Computed values

formula & symmetry & case & functional & conductivity effective mass m*$_{c}$ for 10¹⁹ cm⁻³ n-type doping at 300 K [m_0] & complexity factor at 300 K under 10¹⁹ cm⁻³ electron doping & (S²σ)_max for electron doping along the highest-PF axis (CRTA, τ = 10 fs, T = 300 K) [μW/(cm K²)] & transport effective mass at a hole density of 10¹⁹ cm⁻³ and 300 K [m_0] & Fermi surface complexity factor at a hole concentration of 10¹⁹ cm⁻³ and 300 K & (S²σ)_max for hole doping along the highest-PF axis (CRTA, τ = 10 fs, T = 300 K) [μW/(cm K²)] \\
\hline
AuZnPS$_{4}$ & I$\bar{4}$, No. 82 & temperature: 300, doping: 19 & DFT-r2SCAN & 0.32 & 0.9 & 2.5 & 1.29 & 3.6 & 23.9 \\